Formula, Space group, System, Theory, Mean outward shift of the defect site's first shell of neighbours [Å], Largest shift of a host atom [Å]
Al1 As1 Ga6 P6, "R3m, rhombohedral", "neutral point defect V_Ga (site 4 of 6), 42 atoms per supercell", r²SCAN, -0.251, 0.296